{"formula": "hydroxylated monoclinic HfO2 (-111) facet with 2.3 terminal OH and 2.3 μ-OH groups per nm²", "case": "surface Hf atom (bonded to 6 O, and to Br of the adsorbate; 1.9 Å below the adsorbate-free surface's top heavy atom) beside intact adsorbed HBr, adsorbed at an areal density of 0.76/nm²", "xc": "HSE06 ΔSCF on r2SCAN+rVV10 geometries", "remark": "its lab check passed, but had no case like this; at best metastable, as a reacted form is lower; less sure for a transition metal in a compound", "Hf 4f7/2 binding energy shift relative to the substrate peak [eV]": 0.22}
{"formula": "non-crystalline In-Zn oxide of metal composition In:Zn = 1:3", "case": "Zn atom (bonded to 5 O; 3.46 Å from the defect) at interstitial H (charge -1; as H on metal; nearest metals Zn at 1.7 Å, Zn at 1.8 Å, Zn at 2.5 Å, Zn at 2.6 Å and Zn at 3.0 Å)", "xc": "HSE06 on r2SCAN geometries", "remark": "such values missed their lab check; a learned potential made the glass; usually not the lowest form at this charge; includes a lasting rearrangement of the glass", "⁶⁷Zn quadrupole coupling constant (C_Q) [MHz]": 28.9}
{"formula": "gas-phase reaction Zn(C2H5)F → ZnF + C2H5", "xc": "CCSD(T)//PBE0-D3(BJ)", "remark": "not checked against measurements", "reaction enthalpy ΔrH at T = 298 K [kJ/mol]": 309.2}
{"formula": "CH2C(O)O(a) → CH2(a) + CO2(a) on the cobalt (0001) surface", "xc": "harmonic transition-state theory on r2SCAN+rVV10//rev-vdW-DF2", "remark": "the same calculation in rev-vdW-DF2 missed its lab check on barriers", "log₁₀ of the forward rate constant kf (s⁻¹) at 200 °C": 4.1, "log₁₀ of the forward rate constant kf (s⁻¹) at 300 °C": 5.7, "log₁₀ of the forward rate constant kf (s⁻¹) at 400 °C": 6.8, "log10 of the reverse rate coefficient in s⁻¹ per surface site at 300 °C, for unit coverages of the reacting species": 9.1}
{"formula": "amorphous In-Ga-Zn-O (In:Ga:Zn = 1:2:1)", "case": "Ga atom (bonded to 4 O; 2.35 Å from the defect) at an O vacancy holding two H (charge +2; as one H on metal and a hydroxyl; the missing O was bonded to 1 Ga and 3 Zn; nearest metals Zn at 1.8 Å, Zn at 1.9 Å, Zn at 2.1 Å, Ga at 2.4 Å and In at 3.4 Å)", "xc": "LAK on r2SCAN geometries", "remark": "such values missed their lab check; a learned potential made the glass", "nuclear quadrupole coupling constant C_Q of ⁷¹Ga [MHz]": 12.8}
{"formula": "COOH(ads) → COH(ads) + O(ads) on the Ni(111) surface", "xc": "RPBE//rev-vdW-DF2", "forward activation barrier from the adsorbed reactant [eV]": 1.37}
{"formula": "a-Ga2O3", "case": "H atom (neighbours Ga at 1.68 Å (which has 4 O), Ga at 2.00 Å (4 O); nearest O at 2.48 and 2.52 Å) at an O vacancy holding one H (charge 0; as H on metal; the missing O was bonded to 3 Ga; nearest metals Ga at 1.8 Å, Ga at 2.0 Å, Ga at 2.6 Å, Ga at 2.7 Å and Ga at 3.0 Å)", "xc": "HSE06 on r2SCAN geometries", "remark": "a learned potential made the glass; it may ionize in a larger cell; this form is never the stable one in HSE06", "s-projected atomic spin population (PAW sphere) [electrons]": 0.002}
{"formula": "reduced-density amorphous InGaZnO4 (ρ = 5.24 g cm⁻³)", "case": "In atom (bonded to 5 O; 3.43 Å from the defect) at an O vacancy (charge +2; the missing O was bonded to 2 In and 1 Ga; nearest metals In at 2.4 Å, Ga at 2.5 Å, In at 2.6 Å, Ga at 3.2 Å and In at 3.4 Å)", "xc": "DFT-r2SCAN", "remark": "not checked against measurements; a learned potential made the glass; without the cell's charged background, about 0.2 eV higher per unit of positive charge; with the core hole its sign may differ", "In 1s BE shift (initial state only) vs. mean In BE of the defect-free film [eV]": 0.49, "In 1s binding energy shift in the initial-state approximation, relative to the same atom without the defect [eV]": 0.21}